1. reduced-density amorphous InGaZnO4 (ρ = 5.24 g cm⁻³), O atom (bonded to 4 In; 3.54 Å from the defect) at an O vacancy (charge 0; the missing O was bonded to 1 In, 1 Ga and 1 Zn; nearest metals Ga at 1.5 Å, In at 1.9 Å, Zn at 3.0 Å, Zn at 3.4 Å and Zn at 3.7 Å): HSE06 on r²SCAN geometries (remark: such values missed their lab check; a learned potential made the glass) ¹⁷O QCC (C_Q) 2.19 MHz